Calculated properties

We ran GGA-PBE on the (110) surface of PtCu3 (Pmmm) (8.7 Å film) (remark: doubtful) and found that its density of electronic states g(E) within roughly 0.2 eV on either side of the Fermi level is 0.461 states/eV per atom.
When the (0001) face of hcp elemental silver (P6₃/mmc, #194) (9.7 Å thin film) is calculated with SCC-DFTB (tight binding), the density of electronic states g(E) within roughly 0.2 eV on either side of the Fermi level is 0.363 states/eV per atom.
We ran GGA-PBE on the (101̄0) face of Hf₃As₂S₃ (P6̄2m, #189) (18.6 Å thin film) and found that its density of electronic states g(E) within roughly 0.2 eV on either side of the Fermi level is 0.141 states/eV per atom.
When Fe₂PtNi (Pmmm, #47) is calculated with WC, the density of electronic states g(E) within roughly 0.2 eV on either side of the Fermi level is 0.646 states/eV per atom, the mean magnitude of the group velocity on the Fermi surface is 4.141 10⁵ m/s, the spin polarisation near the Fermi level is -50.54 % and the maximum site-projected spin moment is 2.802 μB.
We ran GGA-PBEsol on the (010) face of CrAlB₃ (Cm, #8) (8.8 Å thin film) (remark: doubtful) and found that its density of electronic states g(E) within roughly 0.2 eV on either side of the Fermi level is 0.405 states/eV per atom.
When the (001) face of CrB-type molybdenum monoboride (9.2 Å thin film) is calculated with WC, the density of electronic states g(E) within roughly 0.2 eV on either side of the Fermi level is 0.657 states/eV per atom.
We ran r²SCAN on D019 WIr₃ (remark: doubtful) and found that its density of electronic states g(E) within roughly 0.2 eV on either side of the Fermi level is 0.596 states/eV per atom.
We ran GGA-PBEsol on MoNbAs2 (P-3m1) and found that its density of electronic states g(E) within roughly 0.2 eV on either side of the Fermi level is 0.450 states/eV per atom and its mean magnitude of the group velocity on the Fermi surface is 4.235 10⁵ m/s.
We ran r²SCAN on the (110) face of B2 cobalt monoaluminide (Pm3̄m, #221) (5.9 Å thin film) and found that its density of electronic states g(E) within roughly 0.2 eV on either side of the Fermi level is 0.695 states/eV per atom.
We ran r²SCAN on the (11-20) surface of SrGaAl2Si (P-3m1) (6.3 Å film) and found that its density of electronic states g(E) within roughly 0.2 eV on either side of the Fermi level is 0.209 states/eV per atom.
We ran WC on the (100) face of YRu₂Si₂ (I4/mmm, #139) (4.1 Å thin film) and found that its density of electronic states g(E) within roughly 0.2 eV on either side of the Fermi level is 0.985 states/eV per atom.
We ran PBEsol+SOC on the (111) face of fluorite-type platinum dialuminide (Fm3̄m, #225) (10.2 Å thin film) and found that its density of electronic states g(E) within roughly 0.2 eV on either side of the Fermi level is 0.414 states/eV per atom.